tetragonal Cl2 Mn2 O1 (I4/mmm, no. 139) by r2SCAN+U -> net magnetic moment 0.00 μB/atom
monoclinic K1 Li1 O5 Si2 (Cc, no. 9) by GGA-PBEsol -> net magnetic moment 0.00 μB/atom
rhombohedral Ca2 O6 Te1 Zr1 (R3, no. 146) by r²SCAN -> net magnetic moment 0.00 μB/atom
rhombohedral O3 Sn1 Ti1 (R-3, no. 148) by r2SCAN+U -> net magnetic moment 0.00 μB/atom